Crystal & Symmetry & Functional & Result \\
\hline
Y2CoPt & Amm2 & r2SCAN with spin–orbit coupling & orbital moments (spins along c, Pt) 0.018 μB; orbital moments (spins along b, Co) 0.086 μB; orbital moments (spins along b, Pt) 0.028 μB \\
tetragonal V2Fe2Au & P4/mbm & r2SCAN with spin–orbit coupling & orbital moments (spins along c, Fe) 0.048 μB; orbital moments (spins along c, Au) 0.010 μB; orbital moments (spins along a, Fe) 0.047 μB; orbital moments (spins along a, Au) 0.004 μB \\
Ni6RuPt & P4/mmm & r2SCAN with spin–orbit coupling & orbital moments (spins along c, Ru) 0.064 μB; orbital moments (spins along a, Ru) 0.064 μB \\
Mn2Pd9Au & P4/mmm & r2SCAN with spin–orbit coupling & orbital moments (spins along c, Mn) 0.013 μB; orbital moments (spins along a, Mn) 0.013 μB \\
tetragonal HfV4Mn5 & P4/mmm & r2SCAN with spin–orbit coupling & orbital moments (spins along c, Hf) -0.108 μB; orbital moments (spins along a, Hf) -0.052 μB \\
tetragonal Fe2Pt9Ag & P4/mmm & r2SCAN with spin–orbit coupling & orbital moments (spins along c, Fe) 0.073 μB; orbital moments (spins along [110], Fe) 0.068 μB \\
tetragonal Mn2CoNi2PtAl2 & P-4m2 & r2SCAN with spin–orbit coupling & orbital moments (spins along c, Mn) 0.019 μB; orbital moments (spins along c, Pt) 0.049 μB; orbital moments (spins along c, Al) -0.003 μB; orbital moments (spins along a, Mn) 0.018 μB \\
monoclinic Fe3Zn & P2/m & r2SCAN with spin–orbit coupling & orbital moments (spins along [0.09 0 1], Zn) -0.002 μB; orbital moments (spins along b, Zn) -0.002 μB \\
tetragonal MnGeAsO & P4/nmm & r2SCAN with spin–orbit coupling & orbital moments (spins along c, Mn) 0.013 μB; orbital moments (spins along a, Mn) 0.017 μB \\
hexagonal MnFeGe & P-62m & r2SCAN with spin–orbit coupling & orbital moments (spins along c, Mn) 0.030 μB; orbital moments (spins along a, Mn) 0.017 μB; orbital moments (spins along a, Fe) 0.064 μB \\
tetragonal MnNi2Pt & I-4m2 & r2SCAN with spin–orbit coupling & orbital moments (spins along c, Mn) 0.030 μB; orbital moments (spins along [110], Mn) 0.034 μB \\
rhombohedral V3Cr & R-3m & r2SCAN with spin–orbit coupling & orbital moments (spins along c, Cr) -0.011 μB; orbital moments (spins along a, Cr) -0.013 μB \\
monoclinic Ta2CoAs & P2_1/m & r2SCAN with spin–orbit coupling & orbital moments (spins along [−0.09 0 1], Co) 0.057 μB \\
monoclinic Pd5Cu & C2/m & r2SCAN with spin–orbit coupling & orbital moments (spins along [1 0 0.51], Cu) 0.006 μB \\
monoclinic Y2Fe2Al2C & C2/m & r2SCAN with spin–orbit coupling & orbital moments (spins along [0.69 0 1], Fe) 0.057 μB; orbital moments (spins along [0.69 0 1], Al) -0.003 μB; orbital moments (spins along b, Fe) 0.043 μB; orbital moments (spins along b, Al) -0.002 μB \\
hexagonal Zr2Mn3Al & P6_3/mmc & r2SCAN with spin–orbit coupling & orbital moments (spins along c, Mn) 0.002 μB; orbital moments (spins along [110], Zr) -0.009 μB; orbital moments (spins along [110], Mn) 0.003 μB \\
Ti2RhAl3 & P63/mmc & r2SCAN with spin–orbit coupling & orbital moments (spins along a, Ti) -0.013 μB; orbital moments (spins along a, Rh) 0.010 μB \\
monoclinic CrTa2Se6 & C2/m & r2SCAN with spin–orbit coupling & orbital moments (spins along [0.39 0 1], Cr) 0.000 μB; orbital moments (spins along [0.39 0 1], Ta) -0.017 μB; orbital moments (spins along [2 0 −3], Cr) 0.011 μB; orbital moments (spins along [2 0 −3], Ta) -0.016 μB \\
orthorhombic Fe2Al & Immm & r2SCAN with spin–orbit coupling & orbital moments (spins along c, Fe) 0.069 μB; orbital moments (spins along c, Al) -0.002 μB; orbital moments (spins along a, Fe) 0.059 μB; orbital moments (spins along a, Al) -0.004 μB \\
tetragonal MnCrAsO6 & P4_2nm & r2SCAN with spin–orbit coupling & orbital moments (spins along c, Mn) -0.013 μB; orbital moments (spins along a, Mn) -0.014 μB \\
tetragonal Nb2CrPt9 & P4/mmm & r2SCAN with spin–orbit coupling & orbital moments (spins along c, Nb) -0.007 μB; orbital moments (spins along a, Nb) -0.010 μB; orbital moments (spins along a, Cr) 0.043 μB \\
tetragonal Co2RhPd & P4/mmm & r2SCAN with spin–orbit coupling & orbital moments (spins along c, Rh) 0.062 μB; orbital moments (spins along c, Pd) 0.030 μB; orbital moments (spins along a, Rh) 0.063 μB; orbital moments (spins along a, Pd) 0.037 μB \\
hexagonal CoIr3 & P-6m2 & r2SCAN with spin–orbit coupling & orbital moments (spins along c, Co) 0.099 μB; orbital moments (spins along a, Co) 0.072 μB \\
tetragonal YFeRh4Ga2 & P4/mmm & r2SCAN with spin–orbit coupling & orbital moments (spins along c, Y) -0.001 μB; orbital moments (spins along c, Fe) 0.062 μB; orbital moments (spins along c, Rh) 0.017 μB; orbital moments (spins along a, Y) -0.002 μB; orbital moments (spins along a, Fe) 0.059 μB; orbital moments (spins along a, Rh) 0.019 μB \\